Computed values

At the DFT (PBE) level, YMgCu [P-62m] shows a D_calc of 4.55 g cm⁻³, an energy relative to competing phases of -2 meV per atom, an atomization energy per atom of 3.30 eV atom⁻¹ and a density of states at the Fermi level of 0.83 per eV per atom.

According to r2SCAN+U, RbNiAuF6 [I-4] has a D_calc of 5.10 g cm⁻³.